First-principles data

V2OF5 [P1] by r²SCAN+U -> average V vibrational frequency ωav 332 1/cm, average O vibrational frequency ωav 435 1/cm, average F vibrational frequency ωav 299 1/cm
HfMoP [P-62m] by r²SCAN -> mean force-constant self-term for Hf 189 N/m, mean force-constant self-term for Mo 282 N/m, mean force-constant self-term for P 214 N/m
TiSrN2 [P4/nmm, No. 129], free holes by HSE06 + spin-orbit coupling -> (S²σ/τ)_max at T = 300 K 34 ×10¹⁰ W/(m K² s), (S²σ/τ)_max at T = 600 K 82 ×10¹⁰ W/(m K² s), (S²σ/τ)_max at T = 900 K 120 ×10¹⁰ W/(m K² s)
AuMgF5 [P-1, No. 2] by r²SCAN -> constant-volume specific heat (Cv, 298 K) 0.452 J/g·K
CsSb2F7 [C2/c, No. 15], free holes by HSE06 + spin-orbit coupling -> Seebeck coefficient at 900 K and a carrier concentration of 1e+18 cm⁻³ 722 μV K⁻¹, Seebeck coefficient at 900 K and a carrier concentration of 1e+19 cm⁻³ 524 μV K⁻¹, Seebeck coefficient at 900 K and a carrier concentration of 1e+20 cm⁻³ 326 μV K⁻¹, Seebeck coefficient at 900 K and a carrier concentration of 1e+21 cm⁻³ 130 μV K⁻¹
GaInBa2O5 [Imma, No. 74] by r²SCAN -> one-dimensional rms displacement of Ba atoms at 0 K 0.037 Å, one-dimensional rms displacement of In atoms at 0 K 0.033 Å, one-dimensional rms displacement of Ga atoms at 0 K 0.036 Å, one-dimensional rms displacement of O atoms at 0 K 0.064 Å
Ni2DyB2C [I4/mmm, No. 139] by r²SCAN -> SC gap with 4f magnetism ignored 1.1 meV, relative width of the SC gap distribution (4f moments ignored) 120 %, superconducting penetration depth λL (4f moments omitted) 54 nm, superconducting coherence length without 4f magnetic moments 46 nm, Sommerfeld constant γ including the electron-phonon factor (1 + λ) 14 mJ/(K² mol of formula units), N(EF) for both spins 0.60 per eV per atom
VCaOS2 [C2/m, No. 12] by r²SCAN -> F_vib(50 K) 46 meV per atom, F_vib(100 K) 44 meV per atom, F_vib(200 K) 32 meV per atom, F_vib(298 K) 10 meV per atom, F_vib(600 K) -97 meV per atom, F_vib(1000 K) -297 meV per atom